Calculated properties

| crystal | case | functional | remark | result |
|---|---|---|---|---|
| wurtzite Al0.67Sc0.33N alloyed with Gd at 8.33% of the cation sites | zero pressure, single Al28Sc16Gd4N48 SQS realization, uniform (no nucleation or domain walls) switching through the layered hexagonal structure | r2SCAN+rVV10 | - | spontaneous polarization Ps (half the switched charge along c) 102.5 μC/cm²; mean anion displacement relative to the cations 1.023 Å; average dynamical charge per anion along the switching path -3.02 e |
| wurtzite GaN alloyed with Sc at 50% of the cation sites | (0001) film, -2% biaxial strain, Ga24Sc24N48 SQS cell, homogeneous polarization switching via the h-BN-like structure | DFT (r2SCAN) | - | spontaneous polarization Ps (half the switched charge along c) 115.6 μC/cm² |
| wurtzite GaN alloyed with Sc at 25% of the cation sites | (0001) film, -2% biaxial strain, Ga36Sc12N48 SQS cell, homogeneous polarization switching via the h-BN-like structure | DFT (PBEsol) | - | spontaneous polarization Ps (half the switched charge along c) 130.9 μC/cm² |
| polar orthorhombic (Pca21) HfO2 | (011) film at +3% biaxial strain, uniform polarization reversal with the polar and spacer layers swapping roles | DFT (LDA) | not checked against measurements | spontaneous polarization Ps (half the switched charge along c) 49.1 μC/cm² |
| wurtzite GaN alloyed with Sc at 41.7% of the cation sites | (0001) film, +1% biaxial strain, Ga28Sc20N48 SQS cell, homogeneous polarization switching via the h-BN-like structure | r2SCAN+rVV10 | - | spontaneous polarization Ps (half the switched charge along c) 105.1 μC/cm²; mean anion displacement relative to the cations 1.064 Å; average dynamical charge per anion along the switching path -3.09 e |
| wurtzite Al0.75Sc0.25N in which Zn replaces 2.08% of the cations and O replaces 2.08% of the anions | zero pressure, single Al35Sc12ZnN47O SQS realization, uniform (no nucleation or domain walls) switching through the layered hexagonal structure | DFT (r2SCAN) | - | spontaneous polarization Ps (half the switched charge along c) 117.5 μC/cm² |
| wurtzite GaN alloyed with Gd at 16.7% of the cation sites | (0001) film, -3% biaxial strain, Ga40Gd8N48 SQS cell, homogeneous polarization switching via the h-BN-like structure | DFT (r2SCAN) | - | spontaneous polarization Ps (half the switched charge along c) 133.7 μC/cm² |
| orthorhombic Pca2₁ ZrO2 | biaxial strain -3% in the (111) film plane, domain-wall-free polarization switching through the t-phase | r2SCAN+rVV10 | not checked against measurements; the tetragonal structure is distorted | spontaneous polarization Ps (half the switched charge along c) 60.2 μC/cm²; OOP spontaneous polarization 36.3 μC/cm² |
| wurtzite ZnO alloyed with Mg at 16.7% of the cation sites | (0001) film, +2% biaxial strain, Zn40Mg8O48 SQS cell, homogeneous polarization switching via the h-BN-like structure | DFT (LDA) | - | spontaneous polarization Ps (half the switched charge along c) 77.5 μC/cm² |
| wurtzite AlN alloyed with B at 12.5% of the cation sites | zero pressure, single Al42B6N48 SQS realization, uniform (no nucleation or domain walls) switching through the layered hexagonal structure | DFT (r2SCAN) | - | spontaneous polarization Ps (half the switched charge along c) 141.2 μC/cm² |
| wurtzite ZnO alloyed with Mg at 66.7% of the cation sites | (0001) film, -1% biaxial strain, Mg32Zn16O48 SQS cell, homogeneous polarization switching via the h-BN-like structure | DFT (LDA) | - | spontaneous polarization Ps (half the switched charge along c) 84.9 μC/cm² |
| wurtzite GaN with Sc on 8.33% of the cation sites | stress-free, one quasi-random Ga44Sc4N48 cell, uniform polarization reversal through the layered hexagonal structure | DFT (PBEsol) | - | spontaneous polarization Ps (half the switched charge along c) 130.1 μC/cm² |
| wurtzite AlN alloyed with B at 4.17% of the cation sites | zero pressure, single Al46B2N48 SQS realization, uniform (no nucleation or domain walls) switching through the layered hexagonal structure | DFT (r2SCAN) | - | spontaneous polarization Ps (half the switched charge along c) 136.9 μC/cm² |
| wurtzite Al0.75Sc0.25N alloyed with Ga at 8.33% of the cation sites | (0001) film, -2% biaxial strain, Al32Sc12Ga4N48 SQS cell, homogeneous polarization switching via the h-BN-like structure | DFT (r2SCAN) | - | spontaneous polarization Ps (half the switched charge along c) 129.4 μC/cm² |
| wurtzite GaN with Sc on 12.5% of the cation sites | stress-free, one quasi-random Ga42Sc6N48 cell, uniform polarization reversal through the layered hexagonal structure | DFT (LDA) | - | spontaneous polarization Ps (half the switched charge along c) 130.9 μC/cm² |
| Sc-substituted wurtzite AlN (41.7% of all cation sites) with neighboring c-plane cation layers filled one by one | stress-free Al28Sc20N48 supercell, coherent polarization reversal via the layered hexagonal structure | DFT (LDA) | - | spontaneous polarization Ps (half the switched charge along c) 114.6 μC/cm² |
| wurtzite AlN alloyed with Sc at 8.33% of the cation sites | (0001) film, -1% biaxial strain, Al44Sc4N48 SQS cell, homogeneous polarization switching via the h-BN-like structure | DFT (r2SCAN) | - | spontaneous polarization Ps (half the switched charge along c) 134.3 μC/cm² |
| vacancy-compensated Y-doped Pca2₁ ZrO2 (Y on 6.25% of cation sites, vacancies on 1.56% of O sites) with the dopants filling adjacent cation planes normal to b in turn | stress: 0, cell: Zr30Y2O63, polarization switching: homogeneous, path: via tetragonal | DFT (r2SCAN) | - | spontaneous polarization Ps (half the switched charge along c) 46.1 μC/cm² |
| wurtzite GaN in which Mg replaces 4.17% of the cations and O replaces 4.17% of the anions | zero pressure, single Ga46Mg2N46O2 SQS realization, uniform (no nucleation or domain walls) switching through the layered hexagonal structure | r2SCAN+rVV10 | - | spontaneous polarization Ps (half the switched charge along c) 130.9 μC/cm²; mean anion displacement relative to the cations 1.269 Å; average dynamical charge per anion along the switching path -2.92 e |
| wurtzite AlN alloyed with Gd at 16.7% of the cation sites | zero pressure, single Al40Gd8N48 SQS realization, uniform (no nucleation or domain walls) switching through the layered hexagonal structure | DFT (PBEsol) | - | spontaneous polarization Ps (half the switched charge along c) 120.1 μC/cm² |
| wurtzite Al0.83Sc0.17N with Gd on 8.33% of the cation sites | stress-free, one quasi-random Al36Sc8Gd4N48 cell, uniform polarization reversal through the layered hexagonal structure | r2SCAN+rVV10 | - | spontaneous polarization Ps (half the switched charge along c) 115.6 μC/cm²; mean anion displacement relative to the cations 1.111 Å; average dynamical charge per anion along the switching path -2.99 e |
| wurtzite Al0.75Sc0.25N alloyed with B at 4.17% of the cation sites | zero pressure, single Al34Sc12B2N48 SQS realization, uniform (no nucleation or domain walls) switching through the layered hexagonal structure | DFT (LDA) | - | spontaneous polarization Ps (half the switched charge along c) 116.8 μC/cm² |
| wurtzite AlN with Gd on 8.33% of the cation sites | (0001) film at -3% biaxial strain, one quasi-random Al44Gd4N48 cell, uniform polarization reversal through the layered hexagonal structure | r2SCAN+rVV10 | - | spontaneous polarization Ps (half the switched charge along c) 142.4 μC/cm²; mean anion displacement relative to the cations 1.289 Å; average dynamical charge per anion along the switching path -2.90 e |
| wurtzite Al0.67Sc0.33N alloyed with Ga at 8.33% of the cation sites | zero pressure, single Al28Sc16Ga4N48 SQS realization, uniform (no nucleation or domain walls) switching through the layered hexagonal structure | DFT (PBEsol) | - | spontaneous polarization Ps (half the switched charge along c) 110.2 μC/cm² |